Within r²SCAN+rVV10, a slab of Pca2_1 Hf$_{0.5}$Zr$_{0.5}$O$_2$(111) in contact on both sides with the (111) surface of short-circuited platinum electrodes (6 cation planes thick, ordered alloy, fcc Pt strained to fit the film, abrupt single-domain model, polarization counted from cubic fluorite, with 1/2 O added for each outermost cation at its top interface, polarized away from the top interface, at the interface that the polarization points away from) (remark: not checked against measurements; an electrode reconstructed) is found to have a distance from the film's outermost cations to the electrode's first plane of 3.38 Å, a buckling of the electrode's first plane of 0.77 Å, a Bader charge of the nearer half of the electrode of 3.76 e/nm², a mean Bader charge of the film's outermost O of -1.10 e and a greatest height of the film's O beyond its outermost cations of 2.23 Å.